First-principles data

Crystal  Case  Method  Remark  Decadic logarithm of the uptake rate ratio r(Cu(111))/r(SiOCH) at 250 °C  Decadic logarithm of the uptake rate ratio r(Cu(111))/r(SiOCH) at 350 °C
bare Cu(111) versus methylated amorphous SiO2 (a model of SiOCH), with 2.8 Si-CH3 and 1.4 OH per nm²  initial uptake of bis(cyclopentadienyl)ruthenium after the inhibitor 3-hexyne (100 Pa; a full layer wherever it stays), gas-phase precursor at a pressure of 10 Pa  transition-state theory on r2SCAN+rVV10 (no better than guessing on published processes)  this method missed its lab check on sticking probabilities; first steps on ideal surfaces, not a film's selectivity; one patch of a glass that a learned potential made; the slab may have a lower form; this approach missed its lab check on selectivity; uptake on Cu(111) is rough; uptake on SiOCH may be too low  3.4  2.2